DFT results

gas-phase reaction Ti(OiPr)4 → Ti(OiPr)3 + OiPr by a collision-limit estimate on PBE0-D3(BJ) (remark: not checked against measurements) => log10 of an upper bound on the high-pressure rate constant in s⁻¹ (200 °C) -20.9, log10 of an upper bound on the high-pressure rate constant in s⁻¹ (300 °C) -13.4, log10 of an upper bound on the high-pressure rate constant in s⁻¹ (400 °C) -8.0
gas-phase reaction Te(hmds)2 → Te(hmds) + hmds, hmds: bis(trimethylsilyl)amido by a collision-limit estimate on r2SCAN-D4//PBE0-D3(BJ) (remark: not checked against measurements) => log10 of an upper bound on the high-pressure rate constant in s⁻¹ (200 °C) -0.7, log10 of an upper bound on the high-pressure rate constant in s⁻¹ (300 °C) 3.4, log10 of an upper bound on the high-pressure rate constant in s⁻¹ (400 °C) 6.2
gas-phase reaction HfCl3(SH) → HfCl3 + SH by a collision-limit estimate on PBE0-D3(BJ) (remark: not checked against measurements) => log10 of an upper bound on the high-pressure rate constant in s⁻¹ (200 °C) -25.5, log10 of an upper bound on the high-pressure rate constant in s⁻¹ (300 °C) -18.1, log10 of an upper bound on the high-pressure rate constant in s⁻¹ (400 °C) -12.9
gas-phase reaction Sr(tfac)2 → Sr(tfac) + tfac, tfac: trifluoroacetylacetonato by a collision-limit estimate on ωB97M-V//PBE0-D3(BJ) (remark: not checked against measurements) => log10 of an upper bound on the high-pressure rate constant in s⁻¹ (200 °C) -36.6, log10 of an upper bound on the high-pressure rate constant in s⁻¹ (300 °C) -26.6, log10 of an upper bound on the high-pressure rate constant in s⁻¹ (400 °C) -19.6
gas-phase reaction Pt(iPr-fmd)2 → Pt(iPr-fmd) + iPr-fmd, iPr-fmd: N,N'-diisopropylformamidinato by a collision-limit estimate on ωB97M-V//PBE0-D3(BJ) (remark: not checked against measurements) => log10 of an upper bound on the high-pressure rate constant in s⁻¹ (200 °C) -26.4, log10 of an upper bound on the high-pressure rate constant in s⁻¹ (300 °C) -17.9, log10 of an upper bound on the high-pressure rate constant in s⁻¹ (400 °C) -12.0
gas-phase reaction Ga(vinyl)3 → Ga(vinyl)2 + vinyl by a collision-limit estimate on PBE0-D3(BJ) (remark: not checked against measurements) => log10 of an upper bound on the high-pressure rate constant in s⁻¹ (200 °C) -18.6, log10 of an upper bound on the high-pressure rate constant in s⁻¹ (300 °C) -12.0, log10 of an upper bound on the high-pressure rate constant in s⁻¹ (400 °C) -7.3
gas-phase reaction TeCl(NEt2) → TeCl + NEt2 by a collision-limit estimate on ωB97M-V//PBE0-D3(BJ) (remark: not checked against measurements; spin-orbit coupling is treated only roughly) => log10 of an upper bound on the high-pressure rate constant in s⁻¹ (200 °C) -1.9, log10 of an upper bound on the high-pressure rate constant in s⁻¹ (300 °C) 1.7, log10 of an upper bound on the high-pressure rate constant in s⁻¹ (400 °C) 4.2
gas-phase reaction IrCp(CO)(PF3) → IrCp(CO) + PF3 by a collision-limit estimate on ωB97M(2)//PBE0-D3(BJ) (remark: not checked against measurements; a ground state's spin is unsure) => log10 of an upper bound on the high-pressure rate constant in s⁻¹ (200 °C) -14.0, log10 of an upper bound on the high-pressure rate constant in s⁻¹ (300 °C) -8.1, log10 of an upper bound on the high-pressure rate constant in s⁻¹ (400 °C) -4.0
gas-phase reaction BCl2(OtBu) → BCl(OtBu) + Cl by a collision-limit estimate on PBE0-D3(BJ) (remark: not checked against measurements) => log10 of an upper bound on the high-pressure rate constant in s⁻¹ (200 °C) -36.0, log10 of an upper bound on the high-pressure rate constant in s⁻¹ (300 °C) -26.6, log10 of an upper bound on the high-pressure rate constant in s⁻¹ (400 °C) -20.1
gas-phase reaction Zr(NMe2) → Zr + NMe2 by a collision-limit estimate on PBE0-D3(BJ) (remark: not checked against measurements; a ground state's spin is unsure; spin-orbit coupling is treated only roughly) => log10 of an upper bound on the high-pressure rate constant in s⁻¹ (200 °C) -20.2, log10 of an upper bound on the high-pressure rate constant in s⁻¹ (300 °C) -13.7, log10 of an upper bound on the high-pressure rate constant in s⁻¹ (400 °C) -9.2
gas-phase reaction GaCl → Ga + Cl by a collision-limit estimate on r2SCAN-D4//PBE0-D3(BJ) (remark: not checked against measurements) => log10 of an upper bound on the high-pressure rate constant in s⁻¹ (200 °C) -36.6, log10 of an upper bound on the high-pressure rate constant in s⁻¹ (300 °C) -27.6, log10 of an upper bound on the high-pressure rate constant in s⁻¹ (400 °C) -21.3
gas-phase reaction WO2(OiPr)2 → WO2(OiPr) + OiPr by a collision-limit estimate on PBE0-D3(BJ) (remark: not checked against measurements) => log10 of an upper bound on the high-pressure rate constant in s⁻¹ (200 °C) -28.4, log10 of an upper bound on the high-pressure rate constant in s⁻¹ (300 °C) -19.8, log10 of an upper bound on the high-pressure rate constant in s⁻¹ (400 °C) -13.8
gas-phase reaction Te(iBu)2 → Te(iBu) + iBu by a collision-limit estimate on CCSD(T)//PBE0-D3(BJ) (remark: not checked against measurements) => log10 of an upper bound on the high-pressure rate constant in s⁻¹ (200 °C) -4.5, log10 of an upper bound on the high-pressure rate constant in s⁻¹ (300 °C) -0.1, log10 of an upper bound on the high-pressure rate constant in s⁻¹ (400 °C) 3.0
gas-phase reaction Y(tBu)3 → Y(tBu)2 + tBu by a collision-limit estimate on PBE0-D3(BJ) (remark: not checked against measurements) => log10 of an upper bound on the high-pressure rate constant in s⁻¹ (200 °C) -4.3, log10 of an upper bound on the high-pressure rate constant in s⁻¹ (300 °C) 0.0, log10 of an upper bound on the high-pressure rate constant in s⁻¹ (400 °C) 3.1
gas-phase reaction [V(SH)4]2 → 2 V(SH)4 by a collision-limit estimate on r2SCAN-D4//PBE0-D3(BJ) (remark: not checked against measurements; a ground state's spin is unsure) => log10 of an upper bound on the high-pressure rate constant in s⁻¹ (200 °C) 12.7
gas-phase reaction TaF → Ta + F by a collision-limit estimate on r2SCAN-D4//PBE0-D3(BJ) (remark: not checked against measurements; spin-orbit coupling is treated only roughly; the program warned about an electronic state) => log10 of an upper bound on the high-pressure rate constant in s⁻¹ (200 °C) -46.7, log10 of an upper bound on the high-pressure rate constant in s⁻¹ (300 °C) -35.9, log10 of an upper bound on the high-pressure rate constant in s⁻¹ (400 °C) -28.3
gas-phase reaction CuCp(PEt3) → CuCp + PEt3 by a collision-limit estimate on PBE0-D3(BJ) (remark: not checked against measurements) => log10 of an upper bound on the high-pressure rate constant in s⁻¹ (200 °C) -7.9, log10 of an upper bound on the high-pressure rate constant in s⁻¹ (300 °C) -3.3, log10 of an upper bound on the high-pressure rate constant in s⁻¹ (400 °C) -0.1
gas-phase reaction TaEtCl4 → TaCl4 + Et by a collision-limit estimate on ωB97M-V//PBE0-D3(BJ) (remark: not checked against measurements) => log10 of an upper bound on the high-pressure rate constant in s⁻¹ (200 °C) -2.9, log10 of an upper bound on the high-pressure rate constant in s⁻¹ (300 °C) 1.0, log10 of an upper bound on the high-pressure rate constant in s⁻¹ (400 °C) 3.8
gas-phase reaction [HfH4]2 → 2 HfH4 by a collision-limit estimate on PBE0-D3(BJ) (remark: not checked against measurements) => log10 of an upper bound on the high-pressure rate constant in s⁻¹ (200 °C) -3.0, log10 of an upper bound on the high-pressure rate constant in s⁻¹ (300 °C) 0.3, log10 of an upper bound on the high-pressure rate constant in s⁻¹ (400 °C) 2.6
the gas-phase reaction [Zr(NH2)4]2 → 2 Zr(NH2)4 by a collision-limit estimate on ωB97M(2)//PBE0-D3(BJ) (remark: not checked against measurements) => log10 of an upper bound on the high-pressure rate constant in s⁻¹ (200 °C) 2.4, log10 of an upper bound on the high-pressure rate constant in s⁻¹ (300 °C) 5.6, log10 of an upper bound on the high-pressure rate constant in s⁻¹ (400 °C) 7.9
gas-phase reaction GaMe2(OCH2CF3) → GaMe2 + OCH2CF3 by a collision-limit estimate on ωB97M-V//PBE0-D3(BJ) (remark: not checked against measurements) => log10 of an upper bound on the high-pressure rate constant in s⁻¹ (200 °C) -26.4, log10 of an upper bound on the high-pressure rate constant in s⁻¹ (300 °C) -18.3, log10 of an upper bound on the high-pressure rate constant in s⁻¹ (400 °C) -12.6
gas-phase reaction BiH2(OtBu) → BiH2 + OtBu by a collision-limit estimate on CCSD(T)//PBE0-D3(BJ) (remark: not checked against measurements) => log10 of an upper bound on the high-pressure rate constant in s⁻¹ (200 °C) -7.7, log10 of an upper bound on the high-pressure rate constant in s⁻¹ (300 °C) -3.2, log10 of an upper bound on the high-pressure rate constant in s⁻¹ (400 °C) 0.0
gas-phase reaction [La(nPr)3]2 → 2 La(nPr)3 by a collision-limit estimate on ωB97M(2)//PBE0-D3(BJ) (remark: not checked against measurements) => log10 of an upper bound on the high-pressure rate constant in s⁻¹ (200 °C) -2.3, log10 of an upper bound on the high-pressure rate constant in s⁻¹ (300 °C) 1.5, log10 of an upper bound on the high-pressure rate constant in s⁻¹ (400 °C) 4.1
gas-phase reaction TaF4(NEtMe) → TaF3(NEtMe) + F by a collision-limit estimate on ωB97M-V//PBE0-D3(BJ) (remark: not checked against measurements) => log10 of an upper bound on the high-pressure rate constant in s⁻¹ (200 °C) -47.2, log10 of an upper bound on the high-pressure rate constant in s⁻¹ (300 °C) -36.0, log10 of an upper bound on the high-pressure rate constant in s⁻¹ (400 °C) -28.1